First-principles data

According to mBEEF, monoclinic Ba2Nb2O7 [No. 12] has an average volume per atom of 20.6 Å³/atom.
According to WC, tetragonal CuAl [No. 123] has an electronic DOS in a window of about ±0.2 eV centered on the Fermi energy of 0.276 states/eV per atom and an average electron speed at the Fermi level of 9.681 10⁵ m/s.
According to GW (G₀W₀@PBE), monoclinic BiSeBr [No. 11] has a calculated energy band gap of 2.08 eV. As measured, BiSeBr (Pnma) has an optical gap of 1.54 eV (light polarised E perpendicular to c).
According to r2SCAN, monoclinic Ba4ClF7 [No. 6] has an average volume per atom of 20.6 Å³/atom.
According to r2SCAN+SOC, Hf2Ti4C3N [C2] has an enthalpy of formation of -1.13 eV/atom.
At the mBEEF level, LuCo4Au [F-43m] shows an average volume per atom of 13.8 Å³/atom.
At the r2SCAN level, monoclinic NbVSe5 [No. 5] shows an electronic DOS in a window of about ±0.4 eV centered on the Fermi energy of 0.371 states/eV per atom.
According to PBEsol, SrCaAuZn [Amm2] has a Poisson's ratio ν_H in the Hill approximation of 0.313, a polycrystalline longitudinal sound velocity of 3.138 km s⁻¹, an aggregate shear-wave velocity V_S of 1.636 km s⁻¹ and a Θ_D (elastic) of 181.6 K.